Calculated properties

[SevenNet-0 (machine-learned potential)] tetragonal ordered Rb0.8K0.2F (I4/m, tetragonal) (remark: without LO-TO splitting): highest zone-center phonon frequency = 187 cm⁻¹
[PET-MAD-S 1.6 (machine-learned potential)] tetragonal RhCaP (I41md, tetragonal) (remark: without LO-TO splitting): highest zone-center phonon frequency = 377 cm⁻¹
[PBEsol] orthorhombic Ga2Pd2Ba3 (Immm, orthorhombic) (remark: without LO-TO splitting): highest zone-center phonon frequency = 192 cm⁻¹
[PBEsol] MnFeAl (P4/nmm) (remark: without LO-TO splitting): highest zone-center phonon frequency = 359 cm⁻¹
[MACE-MPA-0 (machine-learned potential)] tetragonal PdY2Ca (P4/mmm, tetragonal) (remark: without LO-TO splitting): highest zone-center phonon frequency = 124 cm⁻¹
[PBEsol] MnFe4PtNi2 (Cm) (remark: without LO-TO splitting): highest zone-center phonon frequency = 305 cm⁻¹
[PET-OMat-S (machine-learned potential)] Ti5MnRh4 (P4/mmm) (remark: without LO-TO splitting): highest zone-center phonon frequency = 327 cm⁻¹
[PBEsol] monoclinic TiZrN (C2/m, monoclinic) (remark: without LO-TO splitting): highest zone-center phonon frequency = 589 cm⁻¹
[PET-OMat-S (machine-learned potential)] Zn5SSe2Te2 (Cm) (remark: without LO-TO splitting): highest zone-center phonon frequency = 278 cm⁻¹
[PET-OMat-S+D3(BJ) (machine-learned potential)] rhombohedral GaInSSe2 (R3m, rhombohedral) (remark: without LO-TO splitting): highest zone-center phonon frequency = 389 cm⁻¹
[PET-MAD-S 1.6 (machine-learned potential)] trigonal RhBa2 (P-3m1, trigonal) (remark: without LO-TO splitting): highest zone-center phonon frequency = 109 cm⁻¹
[SevenNet-0 (machine-learned potential)] tetragonal SnIn2Ti5 (I4/mmm, tetragonal) (remark: without LO-TO splitting): highest zone-center phonon frequency = 203 cm⁻¹